| compound | symmetry | case | functional | remark | result |
|---|---|---|---|---|---|
| Cu | Fm-3m | free-standing 5.01 nm thick (100) film, 28 atomic layers, 300 K, current along [001] | DFT (r2SCAN) | not checked against measurements | ballistic conductance per unit width for a Fermi level shift of -0.2 eV 67.7 G₀/nm; ballistic conductance per unit width for a Fermi level shift of -0.1 eV 68.9 G₀/nm; ballistic conductance per unit width for a Fermi level shift of +0.1 eV 70.9 G₀/nm; ballistic conductance per unit width for a Fermi level shift of +0.2 eV 71.1 G₀/nm |
| ruthenium aluminide (RuAl) | Pm-3m | freestanding 1.05-nm-thick (110)-oriented thin film, 5 atomic layers, with 7.9 F atoms/nm² adsorbed in an ordered layer on the top face, 300 K, current along [001] | PBEsol on rescaled r2SCAN geometries | not checked against measurements; functionals differ widely on its moments | ballistic conductance per unit width for a Fermi level shift of -0.2 eV 17.1 G₀/nm; ballistic conductance per unit width for a Fermi level shift of -0.1 eV 15.7 G₀/nm; ballistic conductance per unit width for a Fermi level shift of +0.1 eV 13.0 G₀/nm; ballistic conductance per unit width for a Fermi level shift of +0.2 eV 12.9 G₀/nm |
| NiAl | Pm-3m | free-standing 0.74 nm thick (111) film, 9 atomic layers, both faces Al-terminated, with 7.1 Cl atoms/nm² adsorbed in an ordered layer on the top face, 300 K, current along [10-1] | DFT (r2SCAN) | not checked against measurements | G_ball/W 8.23 G₀/nm; area-normalized ballistic conductance 0.858 ×10¹⁵ S/m²; area-normalized ballistic conductance relative to bulk 0.834; σ/σ_bulk (same constant τ) 0.776; ballistic conductance relative to the clean film along the same crystal direction 0.893 |
| zirconium mononitride (ZrN) | Fm-3m | freestanding 0.49-nm-thick (110)-oriented thin film, 3 atomic layers, 300 K, current along [1-10] | PBEsol on rescaled r2SCAN geometries | not checked against measurements | G_ball/W 4.93 G₀/nm; area-normalized ballistic conductance 0.792 ×10¹⁵ S/m²; area-normalized ballistic conductance relative to bulk 0.692; σ/σ_bulk (same constant τ) 0.347; ratio of majority-spin to total ballistic conductance 64 % |
| molybdenum phosphide (MoP) | P-6m2 | freestanding 0.48-nm-thick (0001)-oriented thin film, 3 atomic layers, both faces P-terminated, 300 K, current along [1-100] | PBEsol on rescaled r2SCAN geometries | not checked against measurements; a lower magnetic state may have been missed | G_ball/W 7.95 G₀/nm; area-normalized ballistic conductance 1.30 ×10¹⁵ S/m²; area-normalized ballistic conductance relative to bulk 2.10; σ/σ_bulk (same constant τ) 1.20 |
| tantalum metal (Ta) | Im-3m | freestanding 2.34-nm-thick (110)-oriented thin film, 10 atomic layers, 300 K, current along [001] | RPBE on rescaled r2SCAN geometries | not checked against measurements | ballistic conductance per unit width for a Fermi level shift of -0.2 eV 53.3 G₀/nm; ballistic conductance per unit width for a Fermi level shift of -0.1 eV 51.4 G₀/nm; ballistic conductance per unit width for a Fermi level shift of +0.1 eV 46.6 G₀/nm; ballistic conductance per unit width for a Fermi level shift of +0.2 eV 43.3 G₀/nm |
| WSi2 | I4/mmm | free-standing 0.68 nm thick (110) film, 3 atomic layers, with 5.6 O atoms/nm² adsorbed in an ordered layer on the top face, 300 K, current along [1-10] | PBEsol + non-self-consistent spin-orbit coupling on rescaled r2SCAN geometries | not checked against measurements | ballistic conductance per unit width for a Fermi level shift of -0.2 eV 5.53 G₀/nm; ballistic conductance per unit width for a Fermi level shift of -0.1 eV 6.22 G₀/nm; ballistic conductance per unit width for a Fermi level shift of +0.1 eV 4.33 G₀/nm; ballistic conductance per unit width for a Fermi level shift of +0.2 eV 3.47 G₀/nm |
| molybdenum (Mo) | Im-3m | freestanding 3-nm-thick (100)-oriented thin film, 19 atomic layers, 300 K, current along [011] | DFT (r2SCAN) | not checked against measurements | G_ball/W 29.6 G₀/nm; area-normalized ballistic conductance 0.765 ×10¹⁵ S/m²; area-normalized ballistic conductance relative to bulk 0.665; σ/σ_bulk (same constant τ) 0.413 |
| Cu3Al | Pmmn | free-standing 0.21 nm thick (100) film, with the a axis shorter than b, 1 atomic layer, 300 K, current along [010] | DFT (r2SCAN) | not checked against measurements | ballistic conductance per unit width for a Fermi level shift of -0.2 eV 3.98 G₀/nm; ballistic conductance per unit width for a Fermi level shift of -0.1 eV 3.85 G₀/nm; ballistic conductance per unit width for a Fermi level shift of +0.1 eV 3.53 G₀/nm; ballistic conductance per unit width for a Fermi level shift of +0.2 eV 3.37 G₀/nm |
| scandium trialuminide (Al₃Sc) | Pm-3m | freestanding 1.3-nm-thick (110)-oriented thin film, 9 atomic layers, both faces Al-terminated, 300 K, current along [1-10] | RPBE on rescaled r2SCAN geometries | not checked against measurements | G_ball/W 7.37 G₀/nm; area-normalized ballistic conductance 0.434 ×10¹⁵ S/m²; area-normalized ballistic conductance relative to bulk 0.773; σ/σ_bulk (same constant τ) 0.450 |
| titanium aluminide (TiAl) | P4/mmm | freestanding 0.23-nm-thick (111)-oriented thin film, indices of the four-atom cell, 1 atomic layer, 300 K, current along [11-2] | RPBE on rescaled r2SCAN geometries | not checked against measurements | G_ball/W 2.08 G₀/nm; area-normalized ballistic conductance 0.689 ×10¹⁵ S/m²; area-normalized ballistic conductance relative to bulk 0.863; σ/σ_bulk (same constant τ) 1.02; ratio of majority-spin to total ballistic conductance 54 % |
| nickel monosilicide (NiSi) | Pnma | freestanding 1.84-nm-thick (010)-oriented thin film, 11 atomic layers, with 3.5 F atoms/nm² adsorbed in an ordered layer on the top face, 300 K, current along [100] | RPBE on rescaled r2SCAN geometries | not checked against measurements | ballistic conductance per unit width for a Fermi level shift of -0.2 eV 11.2 G₀/nm; ballistic conductance per unit width for a Fermi level shift of -0.1 eV 11.4 G₀/nm; ballistic conductance per unit width for a Fermi level shift of +0.1 eV 13.3 G₀/nm; ballistic conductance per unit width for a Fermi level shift of +0.2 eV 12.6 G₀/nm |
| iridium (Ir) | Fm-3m | freestanding 1.09-nm-thick (110)-oriented thin film, 8 atomic layers, with 9.5 N atoms/nm² adsorbed in an ordered layer on the top face, 300 K, current along [1-10] | DFT (r2SCAN) | not checked against measurements; the adsorbed layer is unstable against desorbing as molecules | G_ball/W 20.3 G₀/nm; area-normalized ballistic conductance 1.45 ×10¹⁵ S/m²; area-normalized ballistic conductance relative to bulk 0.721; σ/σ_bulk (same constant τ) 0.478 |
| cobalt disilicide (CoSi₂) | Fm-3m | freestanding 0.75-nm-thick (110)-oriented thin film, 4 atomic layers, with 5 O atoms/nm² adsorbed in an ordered layer on the top face, 300 K, current along [1-10] | RPBE on rescaled r2SCAN geometries | not checked against measurements | G_ball/W 6.00 G₀/nm; area-normalized ballistic conductance 0.611 ×10¹⁵ S/m²; area-normalized ballistic conductance relative to bulk 0.780; σ/σ_bulk (same constant τ) 0.529; ballistic conductance relative to the clean film along the same crystal direction 0.838 |
| Ni2Si | Pnma | free-standing 0.35 nm thick (001) film, 6 atomic layers, both faces Ni-terminated and cut 0.64 Å above the next Si layer, 300 K, current along [010] | RPBE on rescaled r2SCAN geometries | not checked against measurements | ballistic conductance per unit width for a Fermi level shift of -0.2 eV 4.23 G₀/nm; ballistic conductance per unit width for a Fermi level shift of -0.1 eV 5.39 G₀/nm; ballistic conductance per unit width for a Fermi level shift of +0.1 eV 5.26 G₀/nm; ballistic conductance per unit width for a Fermi level shift of +0.2 eV 5.14 G₀/nm |
| niobium metal (Nb) | Im-3m | freestanding 0.67-nm-thick (111)-oriented thin film, 7 atomic layers, 300 K, current along [1-21] | PBEsol + non-self-consistent spin-orbit coupling on rescaled r2SCAN geometries | not checked against measurements; functionals differ widely on its moments | G_ball/W 6.05 G₀/nm; area-normalized ballistic conductance 0.706 ×10¹⁵ S/m²; area-normalized ballistic conductance relative to bulk 0.367; σ/σ_bulk (same constant τ) 0.207 |